Calculated properties

r2SCAN+D3(BJ) predicts that Mo3S4Se2 [Cm] has a hole mass (harmonic mean over directions) of 0.774 m_e.